DFT results

formula & symmetry & theory & total energy with respect to the P2-ordered phase [meV/atom] \\
\hline
In$_{2}$AlGaP$_{2}$As$_{2}$ & P1 & GGA-PBEsol & 5.606 \\
hafnium zirconium tin sulfide (Hf$_{2}$ZrSnS$_{8}$) & C2/m & rev-vdW-DF2 & 0.004 \\